First-principles data

With r2SCAN+rVV10, we obtain for a slab model of the tetragonal ZrO2 (112) surface (P42/nmc, free-standing, 8 cation layers) (1 oxygen per 37 Å² of each face exchanged for 2 chlorine apiece, indices for lattice parameters 3.6, 3.6 and 5.2 Å) (remark: not checked against measurements; it may have no barrier to the lower form; only metastable) a change from the bulk in the spacing between cation layers 1 and 2 (counted from the surface, mean of both faces) of -10.9 %, a change from the bulk in the spacing between cation layers 2 and 3 (counted from the surface, mean of both faces) of 6.8 %, a change from the bulk in the spacing between cation layers 3 and 4 (counted from the surface, mean of both faces) of -1.9 % and a change from the bulk in the spacing between cation layers 4 and 5 (counted from the surface, mean of both faces) of 1.7 %. With r2SCAN+rVV10, we obtain for a Pca2_1 Hf0.5Zr0.5O2 (010) slab in vacuum (6 cation layers) (polarization along c, alternating Hf/Zr cation planes, 2×1 cell, bare surfaces) (remark: this method missed its lab check) a change from the bulk in the spacing between cation layers 1 and 2 (counted from the surface, mean of both faces) of 3.8 %, a change from the bulk in the spacing between cation layers 2 and 3 (counted from the surface, mean of both faces) of -0.7 % and a change from the bulk in the spacing between cation layers 3 and 4 (counted from the surface, mean of both faces) of 0.5 %. Calculations on a Pca2_1 HfO2 (011) slab in vacuum (8 cation layers) (polar c axis, 37 Å² surface cell with 1 H2O adsorbed per face and 1 H⁺ moved from the P+ face to the P− face) with r2SCAN+rVV10 (remark: not checked against measurements) yield a change from the bulk in the spacing between cation layers 1 and 2 (counted from the polarization's positive face) of -22.2 %, a change from the bulk in the spacing between cation layers 2 and 3 (counted from the polarization's positive face) of 10.8 %, a change from the bulk in the spacing between cation layers 3 and 4 (counted from the polarization's positive face) of -3.1 %, a change from the bulk in the spacing between cation layers 4 and 5 (counted from the polarization's positive face) of 2.2 %, a change from the bulk in the spacing between cation layers 5 and 6 (counted from the polarization's positive face) of -1.9 % and a change from the bulk in the spacing between cation layers 6 and 7 (counted from the polarization's positive face) of 3.7 %. With r2SCAN+rVV10, we obtain for an unsupported (001) thin film of I41/amd anatase TiO2 with a thickness of 6 metal-atom layers (2×2 supercell, 1 H2O adsorbed on each surface per 57 Å² cell) (remark: not checked against measurements) a change from the bulk in the spacing between cation layers 1 and 2 (counted from the surface, mean of both faces) of -0.9 %, a change from the bulk in the spacing between cation layers 2 and 3 (counted from the surface, mean of both faces) of 0.2 % and a change from the bulk in the spacing between cation layers 3 and 4 (counted from the surface, mean of both faces) of 0.0 %. With r2SCAN+rVV10, we obtain for a theta-Al2O3 (100) slab model (space group C2/m, 6 cation layers, no substrate) (indexed on a 11.8 × 2.9 × 5.6 Å cell, 2×1 cell, with 2 × (O replaced by NH) on each face per 33 Å² cell) (remark: not checked against measurements) a change from the bulk in the spacing between cation layers 1 and 2 (counted from the surface, mean of both faces) of 0.2 %, a change from the bulk in the spacing between cation layers 2 and 3 (counted from the surface, mean of both faces) of -0.6 % and a change from the bulk in the spacing between cation layers 3 and 4 (counted from the surface, mean of both faces) of 0.0 %.